Yb3Si5 [P31m], In on the Si site (InSi) (3-fold site), 1/15 substitution
functional: r²SCAN
remark: doubtful
DOS near EF (about ±0.4 eV): 3.382 states/eV per atom

Zr4TaNb3N8 [Amm2], C substituting for N (next to 3 Nb, 1 Ta and 2 Zr), 1 in 16
functional: PBEsol
DOS near EF (about ±0.4 eV): 0.394 states/eV per atom

BaTa5O8 [P4/m], neutral Ta monovacancy (VTa) (4-fold site), 28 atoms/cell
functional: mTASK
DOS near EF (about ±0.4 eV): 0.191 states/eV per atom

δ-Al3Ni2, Pt on the Al site (PtAl) (6-fold site), 1/18 substitution
functional: BEEF-vdW
DOS near EF (about ±0.4 eV): 0.396 states/eV per atom

6R-tantalum diselenide, Sn on the Se site (SnSe) (site 4 of 4), 25% Sn-doped
functional: HSE06
DOS near EF (about ±0.4 eV): 0.403 states/eV per atom

MgCo2P2 [I4/mmm]
functional: HSE06
DOS near EF (about ±0.4 eV): 0.358 states/eV per atom

Fe2Co2PtNi [P3m1]
functional: r2SCAN+rVV10
DOS near EF (about ±0.4 eV): 0.587 states/eV per atom
near-EF spin polarization: -57.76 %
largest local magnetic moment (spin contribution): 3.100 μ_B

Ta2Pd [P4/nmm]
functional: r2SCAN+SOC
DOS near EF (about ±0.4 eV): 0.767 states/eV per atom

ordered Sn0.25Si0.25Ge0.5 [R3m]
functional: PBEsol
DOS near EF (about ±0.4 eV): 0.087 states/eV per atom

Sr2Au3Ga4Bi [C222], Pd substituting for Au (5-fold site), 1 in 9
functional: PBEsol
DOS near EF (about ±0.4 eV): 0.394 states/eV per atom

Y3Co3In [Cmcm], neutral Y-on-Co antisite defect (YCo) (next to 1 Co), 42 atoms/cell
functional: r²SCAN
DOS near EF (about ±0.4 eV): 0.786 states/eV per atom
near-EF spin polarization: -23.92 %
net magnetic moment of the simulation cell (spin only): 13.52 μ_B
largest local magnetic moment (spin contribution): 1.647 μ_B

V3Mo3B4 [C2], Cr substituting for V (6-fold site), 1 in 9
functional: r2SCAN+rVV10
DOS near EF (about ±0.4 eV): 0.444 states/eV per atom

TaCuGa2 [P4/mmm], Hg substituting for Ga, 1 in 16
functional: r2SCAN+SOC
DOS near EF (about ±0.4 eV): 0.220 states/eV per atom

In2BiTe [R-3m]
functional: PBEsol
DOS near EF (about ±0.4 eV): 0.409 states/eV per atom

Mn7PdN2 [P4/mmm]
functional: PBEsol
remark: doubtful
DOS near EF (about ±0.4 eV): 0.957 states/eV per atom
near-EF spin polarization: -20.09 %
largest local magnetic moment (spin contribution): 2.894 μ_B

Zn2Ga [I4/mmm]
functional: LDA
DOS near EF (about ±0.4 eV): 0.266 states/eV per atom

TaNb2Mo3 [Cmm2], Zr substituting for Ta, 1 in 4
functional: PBEsol
DOS near EF (about ±0.4 eV): 0.757 states/eV per atom

Ta2W2SSe7 [Pm]
functional: HSE06
DOS near EF (about ±0.4 eV): 0.342 states/eV per atom

Ba3SbO6 [R-3], Bi on the Sb site (BiSb), 1/4 substitution
functional: r²SCAN
DOS near EF (about ±0.4 eV): 0.839 states/eV per atom

Cu10AlZn3Ga2 [Amm2]
functional: r²SCAN
DOS near EF (about ±0.4 eV): 0.246 states/eV per atom

Hf4C2SbAs [P-6m2], Nb on the Hf site (NbHf) (site 1 of 2), 1/16 substitution
functional: BEEF-vdW
DOS near EF (about ±0.4 eV): 0.410 states/eV per atom

Ta3W [R-3m], neutral Ta-on-W antisite, 32-atom cell
functional: vdW-DF-C09
DOS near EF (about ±0.4 eV): 1.074 states/eV per atom

RuSn2 [I4/mcm]
functional: MS-PBEl
DOS near EF (about ±0.4 eV): 0.656 states/eV per atom

CaCu2Sb2O4Se2 [P-1], P on the Se site (PSe), 1/8 substitution
functional: rVV10
DOS near EF (about ±0.4 eV): 0.417 states/eV per atom

Ti2PtPdGa2 [P-6m2]
functional: PBEsol
DOS near EF (about ±0.4 eV): 0.667 states/eV per atom

TiCr2 [Fd-3m]
functional: LDA
DOS near EF (about ±0.4 eV): 0.695 states/eV per atom

NiZnAs [F-43m], Pd substituting for Ni, 1 in 8
functional: HSE06
DOS near EF (about ±0.4 eV): 0.326 states/eV per atom

SrZn [Pnma], neutral C interstitial, 32-atom cell
functional: PBEsol+D3(BJ)
DOS near EF (about ±0.4 eV): 0.807 states/eV per atom

Sr5InGa5 [P-6m2], Ca substituting for Sr (5-fold site), 1 in 15
functional: r2SCAN+D3(BJ)+SOC
DOS near EF (about ±0.4 eV): 0.501 states/eV per atom

Sc6Se5S [C2/m], neutral Sc vacancy (site 2 of 2), 36-atom cell
functional: PBEsol
DOS near EF (about ±0.4 eV): 0.462 states/eV per atom

La2PdCu3 [Fmmm], neutral Pd-on-La antisite defect (PdLa) (next to 8 Cu and 4 Pd), 36 atoms/cell
functional: r2SCAN+SOC
DOS near EF (about ±0.4 eV): 0.557 states/eV per atom

Cr5B2Ge [I4/mcm], neutral Ge-on-B antisite defect (GeB), 32 atoms/cell
functional: r²SCAN
DOS near EF (about ±0.4 eV): 0.913 states/eV per atom